According to r2SCAN, a N-on-Se substitution paired with a W vacancy in 2H-tungsten diselenide has a binding energy Eb (isolated defects minus complex) for N_Se′ + V_W× -> (N_Se-V_W)′ of -0.16 eV, a binding energy Eb (isolated defects minus complex) for N_Se′ + V_W′ -> (N_Se-V_W)′′ of -0.48 eV and a binding energy Eb (isolated defects minus complex) for N_Se′ + V_W′′ -> (N_Se-V_W)′′′ of -0.78 eV.

At the r2SCAN+U level, a statistically disordered mixed crystal of VxTi1−xO2 (x = 0.75) (Pmma, orthorhombic) (remark: The cell didn't keep the structure that is given, since the atoms of one kind of site moved 0.11 Å together, so its values are those of a distorted form) shows a V/N of 10.0 A^3/atom.